- rhombohedral LaAlO3 in R-3c, N on O's site next to Sr on La's site, charge +2, atom: Sr with 11 O at 2.54 to 3.04 Å, 1 N at 2.64 Å and 2 Al at 3.16 to 3.21 Å, part of the defect: PBEsol ΔSCF on r²SCAN geometries (remark: such values missed their lab check, which had only other elements) core-level Sr 3d binding-energy shift (relative to Sr on La's site at charge -1) 0.51 eV
- ordered Hf0.5Zr0.5O2 in Pc, Sr_Hf–C_O pair, polar orthorhombic phase, Hf and Zr in alternate (001) planes, charge -2, on the O site with 2 Hf at 2.12 to 2.24 Å and 2 Zr at 2.15 to 2.26 Å, atom: Sr with 7 O at 2.32 to 2.89 Å and 1 C at 2.54 Å, part of the defect: PBEsol ΔSCF on r²SCAN geometries (remark: such values missed their lab check, which had only other elements) core-level Sr 3d binding-energy shift (relative to Sr on Hf's site at charge -2) 0.20 eV
- antiferrodistortive strontium titanate, H_i–Mg_Ti pair, charge -1, atom: Sr with 1 H at 2.43 Å and 12 O at 2.57 to 3.00 Å, 2.4 Å from the defect: PBEsol ΔSCF on r²SCAN geometries (remark: such values missed their lab check, which had only other elements) core-level Sr 3d binding-energy shift (relative to the perfect crystal) -0.03 eV